Simulation summary

When the Mo Σ3(111) GB with interstitial S at site 1 is calculated with r2SCAN (our DFT code, on a learned potential's structure), the specific resistance is 1.071 fΩ m².
We ran r2SCAN (CP2K, on a learned potential's structure, transmission mesh ang: 180) on the second structure of the Σ13(510) grain boundary in Cu and found that its specific resistance is 0.1455 fΩ m².
We ran LDA (CP2K, on a learned potential's structure) on a (11-23) grain boundary in Ru with S substituted at the small-volume site and found that its specific resistance is 0.8977 fΩ m².
We ran LDA (SIESTA, unrelaxed, minimal basis) on a Σ5(210) grain boundary in Cu with S at interstitial site 1 (2-fold supercell) and found that its specific resistance is 0.6727 fΩ m².
We ran LDA (CP2K, on a learned potential's structure) on a (10-14) grain boundary in Ru (structure 2) with a vacancy at the tight site in a 2-fold supercell and found that its specific resistance is 0.6366 fΩ m².
When Mo Σ3(112) GB + V_Mo (loose site) + V_Mo (tight site) in a 4× cell is calculated with r2SCAN (CP2K, on a learned potential's structure), the specific resistance is 0.8681 fΩ m².
When the Ru (10-11) grain boundary with O at interstitial site 3 is calculated with LDA (SIESTA, unrelaxed, minimal basis), the specific resistance is 0.5251 fΩ m².
We ran r2SCAN (CP2K, on a learned potential's structure) on the Cu Σ3(111) GB with interstitial Si at site 1 and found that its specific resistance is 0.2718 fΩ m².
We ran r2SCAN (CP2K, on a learned potential's structure) on Cu Σ11(113) GB + C_i (site 1) + C_i (site 3) in a ×3 cell and found that its specific resistance is 0.6345 fΩ m².
When a Σ3(112) grain boundary in Ir with P in hole 1 is calculated with LDA (SIESTA, on a learned potential's structure, single-ζ), the specific resistance is 0.6071 fΩ m².
When the Ir Σ3(111) grain boundary with O substituted at the loose site is calculated with LDA (SIESTA, on a learned potential's structure, single-ζ), the specific resistance is 0.2441 fΩ m².
We ran LDA (CP2K, on a learned potential's structure) on the Cu Σ3(112) GB with interstitial O at site 1 and found that its specific resistance is 1.126 fΩ m².